According to DFT-r2SCAN, CoY2La2 [C2/m, #12] has a mean net atomic charge of La from Bader analysis of 0.55 e, a mean net atomic charge of Y from Bader analysis of 0.54 e and a mean net atomic charge of Co from Bader analysis of -2.18 e.
At the r2SCAN+rVV10 level, Ce3LaK4S8 [R-3m, #166] shows a mean net atomic charge of K from Bader analysis of 0.81 e, a mean net atomic charge of La from Bader analysis of 1.92 e, a mean net atomic charge of Ce from Bader analysis of 1.88 e and a mean net atomic charge of S from Bader analysis of -1.35 e.
At the DFT-r2SCAN level, Zn8Pt [I4/mmm, #139] shows a mean net atomic charge of Pt from Bader analysis of -1.07 e and a mean net atomic charge of Zn from Bader analysis of 0.13 e.
According to DFT-r2SCAN, In2AuPt2MgLa3 [Amm2, #38] has a mean net atomic charge of La from Bader analysis of 1.48 e, a mean net atomic charge of Mg from Bader analysis of 1.43 e, a mean net atomic charge of Pt from Bader analysis of -1.91 e, a mean net atomic charge of Au from Bader analysis of -1.86 e and a mean net atomic charge of In from Bader analysis of -0.09 e.
According to DFT-r2SCAN, Ru3PuB2 [P6/mmm, #191] has a mean net atomic charge of Pu from Bader analysis of 1.24 e, a mean net atomic charge of Ru from Bader analysis of -0.23 e and a mean net atomic charge of B from Bader analysis of -0.28 e.
According to r2SCAN+rVV10, BaSe2S [Cc, #9] has a mean net atomic charge of Ba from Bader analysis of 1.47 e, a mean net atomic charge of Se from Bader analysis of -0.48 e and a mean net atomic charge of S from Bader analysis of -0.51 e.
At the DFT-r2SCAN level, gallium iodate [P6_3, #173] shows a mean net atomic charge of Ga from Bader analysis of 2.08 e, a mean net atomic charge of I from Bader analysis of 2.72 e and a mean net atomic charge of O from Bader analysis of -1.14 e.
According to DFT-r2SCAN, CuPd3La2Si4 [P-4m2, #115] has a mean net atomic charge of La from Bader analysis of 1.58 e, a mean net atomic charge of Pd from Bader analysis of -1.09 e, a mean net atomic charge of Cu from Bader analysis of -0.23 e and a mean net atomic charge of Si from Bader analysis of 0.09 e.
At the DFT-r2SCAN level, GaTa2C [R3m, #160] shows a mean net atomic charge of Ta from Bader analysis of 1.29 e, a mean net atomic charge of Ga from Bader analysis of -0.63 e and a mean net atomic charge of C from Bader analysis of -1.96 e.
At the r2SCAN+rVV10 level, SrCaLa2Te4 [P2/m] shows a mean net atomic charge of Sr from Bader analysis of 1.41 e, a mean net atomic charge of Ca from Bader analysis of 1.44 e, a mean net atomic charge of La from Bader analysis of 1.55 e and a mean net atomic charge of Te from Bader analysis of -1.49 e.
At the r2SCAN+U level, FeAgF5 [C2/c, #15] shows a mean net atomic charge of Ag from Bader analysis of 1.32 e, a mean net atomic charge of Fe from Bader analysis of 2.17 e and a mean net atomic charge of F from Bader analysis of -0.70 e.
At the DFT-r2SCAN level, GaRu3Y2 [P6_3/mmc, #194] shows a mean net atomic charge of Y from Bader analysis of 1.56 e, a mean net atomic charge of Ru from Bader analysis of -0.97 e and a mean net atomic charge of Ga from Bader analysis of -0.20 e.
At the DFT-r2SCAN level, In2Pt2Ce [P2_1/m, #11] shows a mean net atomic charge of Ce from Bader analysis of 1.56 e, a mean net atomic charge of Pt from Bader analysis of -1.22 e and a mean net atomic charge of In from Bader analysis of 0.44 e.
At the DFT-r2SCAN level, Zn7Fe [Fm-3m, #225] shows a mean net atomic charge of Fe from Bader analysis of 0.13 e and a mean net atomic charge of Zn from Bader analysis of -0.02 e.
At the r2SCAN+rVV10 level, Cs2PbAt2Cl2 [I4/mmm] shows a mean net atomic charge of Cs from Bader analysis of 0.84 e, a mean net atomic charge of Pb from Bader analysis of 1.15 e, a mean net atomic charge of At from Bader analysis of -0.66 e and a mean net atomic charge of Cl from Bader analysis of -0.75 e.
At the DFT-r2SCAN level, Pd3PtAg [C2/m] shows a mean net atomic charge of Pd from Bader analysis of 0.00 e, a mean net atomic charge of Pt from Bader analysis of -0.16 e and a mean net atomic charge of Ag from Bader analysis of 0.15 e.